1. bare (001) surface of monoclinic ZrO₂, surface O atom (bonded to H and 2 Zr; donating an H bond to O; 0.1 Å above the adsorbate-free surface's top heavy atom) beside reacted EtOH (split into C2H5O (on Zr) and H (on O)), adsorption density 0.93 nm⁻²: r2SCAN+rVV10 (remark: the surface is metastable, as it has a lower form; other products may be lower) O-H bond distance 0.97 Å, shortest O–Zr bond length 2.09 Å, largest bond length d(O–Zr) 2.22 Å, H···O distance of the donated hydrogen bond 1.98 Å
2. silicon carbodiimide nitride (Si₂CN₄) (space group Aea2, orthorhombic), potassium atom occupying a silicon lattice site (K(Si)): DD-RSH-CAM (remark: a charge may not be stable) trap level Et − Ev (+1/0) 2.37 eV, trap depth Ec − Et (+1/0) 5.08 eV, trap level Et − Ev (0/−1) 2.44 eV, trap depth Ec − Et (0/−1) 5.02 eV
3. Al₂O₃(1-102) (α phase, clean surface), C atom (bonded to H and 2 C; one of 5 alike) of intact adsorbed aniline, adsorption density 0.82 nm⁻²: r2SCAN on r2SCAN+rVV10 geometries Bader charge on C in the ground state -0.09 e, net Bader charge of the core-ionized carbon atom, core-hole charge included -1.33 e, adsorbate Bader electron gain in the core-hole state (overstates charge transfer) 0.12, spread of initial-state C 1s binding-energy shifts over like sites (maximum minus minimum) 0.19 eV
4. Ga dangling bond with three N back-bonds and added NH₂ near the SiO₂ interface on the polar faces of GaN, interface 1 (SiO₂ on Ga-polar GaN(0001)), 0.6 Å into the GaN: r2SCAN (remark: one site in one model; the site was built around H, so may be tight; a lower structure may be missing; the passivant also bonds to other atoms; its depth differs with its charge; not checked against measurements) ΔE_pass vs. N₂ and H₂ molecules, Fermi level at the GaN midgap (exothermic < 0) -1.25 eV, ΔEr of passivation by NH₃ releasing 1/2 H₂ (ΔEr < 0 exothermic), EF = midgap of GaN -0.26 eV